Computed values

Within r2SCAN0, Ga<sub>3</sub>PAs<sub>2</sub> (Imm2, orthorhombic) is found to have a calculated E<sub>gap</sub> of 2.6 eV. Within LDA, Mg<sub>2</sub>Ni<sub>3</sub>Si Laves phase is found to have a D(E) averaged from about 0.2 eV below to about 0.2 eV above E<sub>F</sub> of 0.372 states/eV per atom. LuNbAl<sub>4</sub> (F-43m, cubic) was studied in PBEsol (remark: without LO-TO splitting), where its highest phonon wavenumber at q = 0 (without LO–TO splitting) equals 500 cm-1. Within r²SCAN, SrB2PtO6 (R-3) (+3% biaxial strain in the (11-20) plane, other dimensions held) (remark: without LO-TO splitting) is found to have a highest phonon wavenumber at q = 0 (without LO–TO splitting) of 1241 cm-1. K<sub>3</sub>Ta<sub>2</sub>NbO<sub>9</sub> (P-3m1, trigonal) was studied in evGW0@PBEsol, where its calculated minimum vertical band gap equals 3.682 eV. Within N12, D022 TaNi<sub>3</sub> (I4/mmm, tetragonal) is found to have a formation energy from the elements of -0.4 eV/atom. Within HSE12s, SnPbC3Si3 (Pm) is found to have a volume per atom of 16 A^3/atom. Within PET-MAD-S 1.6 (machine-learned potential), Ca<sub>8</sub>Cu<sub>3</sub>Ag (P422, tetragonal) is found to have an incompressibility of 30 GPa. In<sub>5</sub>PBi<sub>2</sub>Sb<sub>2</sub> (R3m, rhombohedral) (lattice parameters set to Ga<sub>5</sub>PBi<sub>2</sub>Sb<sub>2</sub> values) was studied in MS-B86bl, where its D(E) averaged from about 0.2 eV below to about 0.2 eV above E<sub>F</sub> equals 0.051 states/eV per atom. AgCu<sub>2</sub>GaO<sub>4</sub> (I-42m, tetragonal) was studied in SevenNet-0 (machine-learned potential), where its lowest zone-center optical phonon frequency (negative if imaginary) equals 59.01 cm-1. Sr<sub>3</sub>Ga<sub>2</sub>O<sub>6</sub> (I4/mmm, tetragonal) was studied in LDA, where its single-crystal elastic constant C13 equals 72.06 GPa, its single-crystal elastic constant C33 equals 235.6 GPa, its single-crystal elastic constant C44 equals 63.01 GPa and its ν<sub>H</sub> equals 0.300. CuTlGeS<sub>4</sub> (I-4, tetragonal) was studied in TASK (remark: doubtful), where its CBM effective mass equals 0.26 m_0.